Simulation summary

When TaPt9Zn2 (space group P4/mmm) is calculated with r2SCAN, the Pt–Zn nearest-neighbor distance is 2.71 Å, the shortest Pt–Pt distance is 2.76 Å and the Ta–Pt nearest-neighbor distance is 2.76 Å. We ran r2SCAN on TaSc2LiO6 (space group R3, No. 146) and found that its Ta–O nearest-neighbor distance is 1.93 Å, its Sc–O nearest-neighbor distance is 2.03 Å and its Li–O nearest-neighbor distance is 2.04 Å. When Ag2As2O7 (space group Fd-3m, No. 227) is calculated with r2SCAN, the As–O nearest-neighbor distance is 1.85 Å and the Ag–O nearest-neighbor distance is 2.11 Å. We ran r2SCAN on MnAu4Zn5 (space group P4/mmm) and found that its Au–Zn nearest-neighbor distance is 2.69 Å and its Mn–Zn nearest-neighbor distance is 2.69 Å. When C12N2F10 (space group C2/c) is calculated with r2SCAN+rVV10, the shortest N–N distance is 1.27 Å, the C–F nearest-neighbor distance is 1.32 Å and the C–N nearest-neighbor distance is 1.39 Å. We ran r2SCAN on MgY2Sr (space group P4mm, No. 99) and found that its Y–Mg nearest-neighbor distance is 3.30 Å, its shortest Y–Y distance is 3.55 Å and its Sr–Mg nearest-neighbor distance is 3.61 Å. We ran r2SCAN on Ir2Mg5La (space group Immm, No. 71) and found that its Mg–Ir nearest-neighbor distance is 2.63 Å and its La–Ir nearest-neighbor distance is 3.09 Å. We ran r2SCAN+rVV10 on SnBa3S5 (space group I4/mcm, No. 140) and found that its Sn–S nearest-neighbor distance is 2.36 Å and its Ba–S nearest-neighbor distance is 3.05 Å. When Rh2MnSc (space group P4/mmm, No. 123) is calculated with r2SCAN, the Mn–Rh nearest-neighbor distance is 2.70 Å and the Sc–Rh nearest-neighbor distance is 2.70 Å. We ran r2SCAN on Cs3KHg2F8 (space group P-3m1) and found that its Hg–F nearest-neighbor distance is 2.08 Å, its K–F nearest-neighbor distance is 2.53 Å and its Cs–F nearest-neighbor distance is 2.80 Å. We ran r2SCAN+rVV10 on C2H14N2Nd2O16S4 (space group P21/c, No. 14) and found that its H–O nearest-neighbor distance is 0.98 Å, its N–H nearest-neighbor distance is 1.03 Å, its H–C nearest-neighbor distance is 1.09 Å, its S–O nearest-neighbor distance is 1.47 Å and its Nd–O nearest-neighbor distance is 2.38 Å. We ran r2SCAN on LaKSiO4 (space group Pnma, No. 62) and found that its Si–O nearest-neighbor distance is 1.63 Å, its La–O nearest-neighbor distance is 2.48 Å and its K–O nearest-neighbor distance is 2.60 Å. When Ag2Yb (space group Imma, No. 74) is calculated with r2SCAN, the shortest Ag–Ag distance is 2.72 Å and the Yb–Ag nearest-neighbor distance is 3.18 Å. We ran r2SCAN+U+rVV10 on Mn3ZnO10 (space group P1, No. 1) and found that its shortest O–O distance is 1.20 Å, its Mn–O nearest-neighbor distance is 1.88 Å and its Zn–O nearest-neighbor distance is 1.88 Å. When CeLa2Rb3Te6 (space group C2/m, No. 12) is calculated with r2SCAN+rVV10, the Ce–Te nearest-neighbor distance is 3.22 Å, the La–Te nearest-neighbor distance is 3.24 Å and the Rb–Te nearest-neighbor distance is 3.65 Å. When C40H24S2 (space group P-1, No. 2) is calculated with r2SCAN+rVV10, the C–H nearest-neighbor distance is 1.08 Å, the shortest C–C distance is 1.37 Å and the C–S nearest-neighbor distance is 1.71 Å. We ran r2SCAN on AuAg6Mg (space group P4/mmm, No. 123) and found that its Mg–Ag nearest-neighbor distance is 2.89 Å, its shortest Ag–Ag distance is 2.90 Å and its Ag–Au nearest-neighbor distance is 2.90 Å. We ran r2SCAN on Rh2La2Sr (space group C2/m, No. 12) and found that its La–Rh nearest-neighbor distance is 2.77 Å and its Sr–Rh nearest-neighbor distance is 3.08 Å. When Mn4MgCu3O12 (space group Im-3, No. 204) is calculated with r2SCAN+U, the Mn–O nearest-neighbor distance is 1.89 Å, the Cu–O nearest-neighbor distance is 1.93 Å and the Mg–O nearest-neighbor distance is 2.49 Å. We ran r2SCAN on RuWV (space group P4/nmm, No. 129) and found that its V–Ru nearest-neighbor distance is 2.53 Å and its shortest W–W distance is 2.66 Å. When CdNdKCl6 (space group P-31c, No. 163) is calculated with r2SCAN+rVV10, the Cd–Cl nearest-neighbor distance is 2.64 Å, the Nd–Cl nearest-neighbor distance is 2.75 Å and the K–Cl nearest-neighbor distance is 3.09 Å. When KMnS2O8 (space group P-1, No. 2) is calculated with r2SCAN+U, the S–O nearest-neighbor distance is 1.45 Å, the Mn–O nearest-neighbor distance is 1.92 Å and the K–O nearest-neighbor distance is 2.80 Å. When UTlK2Se4 (space group P2/m, No. 10) is calculated with r2SCAN+rVV10, the U–Se nearest-neighbor distance is 2.67 Å, the Tl–Se nearest-neighbor distance is 3.16 Å and the K–Se nearest-neighbor distance is 3.19 Å. When Sc6C2NS3 (space group C2/m, No. 12) is calculated with r2SCAN, the Sc–C nearest-neighbor distance is 2.32 Å, the Sc–N nearest-neighbor distance is 2.32 Å and the Sc–S nearest-neighbor distance is 2.62 Å.